compound; symmetry; functional; volume [A^3/atom]
Sc3Ir2Zn; P4/mmm; r2SCAN-L; 17.3